Computed values

Formula & Space group & Theory & Drude plasma frequency [eV] & Root mean square (RMS) electron velocity on the Fermi surface [×10⁵ m/s] & Figure of merit ρ0λ [×10⁻¹⁶ Ω m²] & Lowest plasma frequency ωp [eV] & Largest principal plasma frequency [eV] & ρ0λ along the best axis [×10⁻¹⁶ Ω m²] \\
\hline
orthorhombic Sr2InN2 & Cmce & r2SCAN meta-GGA & 1.60 & 2.27 & 49.8 & 0.93 & 2.12 & 32.7 \\
orthorhombic Eu2AuGe3 & Fmmm & r2SCAN meta-GGA & 1.92 & 2.87 & 42.6 & 1.45 & 2.26 & 33.3 \\